Compound  Case  Functional  Remark  Transition-state energy (relative to the separated reactants) [eV]
a-Al2O3 with a surface OH coverage of 7.2 per nm²  reaction SiH3Cl → SiH3* + Cl*, in-plane cell area 1.11 nm²  ωB97M-V//r2SCAN+rVV10  r2SCAN+rVV10 missed its lab check on barriers; a lower path may exist; one patch of a glass that a learned potential made; the slab has a lower form  0.20
bare TiN(100)  reaction [C4H7O]* + MoF6 → F* + [C4H7O]MoF5* at a full inhibitor layer of butanal (bound by butanal → C4H7O* + ½ H2; 5.6 per nm²), 1.78 nm² cell  optB88-vdW//r2SCAN+rVV10  not checked against measurements; from a constrained structure, not a true saddle; the top may be a constrained point on the way into the layer  -0.14